DFT results

1. HgCaO2 [P63/mmc, no. 194], (11-20) slab, 5.3 Å film: r²SCAN IP 4.69 eV
2. pyroxene ZnCaGe2O6, (001) slab, 10.5 Å film: EV93 IP 5.71 eV
3. RbCs2AsF6 [Fm-3m, no. 225], (110) slab, 13.3 Å film: GGA-PBEsol IP 5.05 eV
4. CdCa2O3 [Immm, no. 71], (001) slab, 5.0 Å film: r2SCAN+D3(BJ) IP 3.02 eV